Q: What does HISS give for a Ge vacancy near the interface of Al2O3 on Ge(001) (0.6 Å into the Ge from interface 1, the upper (001) face of Ge against Al2O3, at a site bonded to 2 Ge + 2 O) (remark: one site in one model; the defect moves or rebonds away from this site; includes a wider rearrangement of the stack; its rebonding leaves an atom further out short of a bond; not converged with the cell's size; the same calculation in HSE06 missed its lab check)?
A: The transition level above valence band of Ge (-2/-4) is 0.82 eV.